* AlInCu₂O₄ (C2/m): GGA-PBEsol (remark: doubtful) hole mass (harmonic mean over directions) 2.959 m_e
* B₃Al₂Sb₅ (C2): GGA-PBE mean electron mass 0.31 m_e
* ordered Si₀.₅Ge₀.₅O₂ (Cmmm): WC theoretical band gap 2.6 eV
* CsCl-type RhZr: vdW-DF-C09 energy of formation -0.8 eV/atom